First-principles data

Compound	Symmetry	Method	Remark	Result
Sc2YGaN4	R3m	DFT (PBEsol)	-	hole conductivity effective mass (directional harmonic mean) 0.648 m0; polycrystalline shear modulus in the Voigt-Reuss-Hill approximation 102.0 GPa; VRH Young's modulus 261.6 GPa; elastic constant C11 369.0 GPa; elastic constant C12 132.5 GPa
Sc2YN3	P21/m	DFT (r2SCAN)	-	hole conductivity effective mass (directional harmonic mean) 0.360 m0; polycrystalline shear modulus in the Voigt-Reuss-Hill approximation 146.0 GPa; VRH Young's modulus 349.4 GPa; VRH Poisson's ratio 0.197; longitudinal sound speed in the polycrystalline material 8.907 km s⁻¹
YTiNO2	I212121	DFT (PBEsol)	-	hole conductivity effective mass (directional harmonic mean) 0.857 m0; polycrystalline shear modulus in the Voigt-Reuss-Hill approximation 100.0 GPa; VRH Young's modulus 257.6 GPa; VRH Poisson's ratio 0.288; longitudinal sound speed in the polycrystalline material 7.905 km s⁻¹; polycrystalline shear wave velocity 4.316 km s⁻¹
MgHg3Se2Te2	Cmm2	DFT (r2SCAN)	doubtful: the gap is so narrow that the bands may be inverted	hole conductivity effective mass (directional harmonic mean) 0.108 m0
ordered Mg0.5Zn0.25Cd0.25Se	Cm	r2SCAN-L	-	hole conductivity effective mass (directional harmonic mean) 0.470 m0
Ag2PtF6	R-3	DFT-LDA	doubtful: it relaxed to a cell whose proportions differ from the given one's by over 8%	hole conductivity effective mass (directional harmonic mean) 4.133 m0; polycrystalline shear modulus in the Voigt-Reuss-Hill approximation 7.58 GPa; VRH Young's modulus 21.65 GPa; elastic constant C11 101.1 GPa; elastic constant C12 76.29 GPa
ordered In0.5Ga0.5Se0.5S0.5	Pm	r2SCAN+SOC	-	hole conductivity effective mass (directional harmonic mean) 0.684 m0; excess enthalpy over a mechanical mixture of P21/m InGaS2 and P21/m InGaSe2 6.34 meV/atom
ordered BeCdSe1.5S0.5	Cm	AK13	-	hole conductivity effective mass (directional harmonic mean) 0.594 m0
Cd2Mg2S3Se	Pmm2	mBJ	doubtful	hole conductivity effective mass (directional harmonic mean) 0.975 m0
MgScInS4	Imma	DFT-LDA	-	hole conductivity effective mass (directional harmonic mean) 0.392 m0
ordered Cs0.5Rb0.5NaS	P4mm	DFT (PBEsol)	-	hole conductivity effective mass (directional harmonic mean) 1.246 m0; polycrystalline shear modulus in the Voigt-Reuss-Hill approximation 11.72 GPa; VRH Young's modulus 30.18 GPa; elastic constant C11 43.82 GPa; elastic constant C12 8.26 GPa
SrSnSe2	R-3m	DFT-LDA	-	hole conductivity effective mass (directional harmonic mean) 0.298 m0